At the r2SCAN on HSE06 geometries level, the point defect Os_Hf in monoclinic HfO2 (P21/c) (charge 0, spin 1, about C1 symmetry, nucleus: Hf with 7 O at 2.04 to 2.22 Å, 3.17 Å from the atom with the most spin) (remark: hardly checked against measurements for such a metal; the isotropic part lacks core polarization) shows a ¹⁷⁷Hf Fermi contact hyperfine interaction of 11.7 MHz and a ¹⁷⁷Hf anisotropic hyperfine parameter b (A∥ = a + 2b) of 0.47 MHz.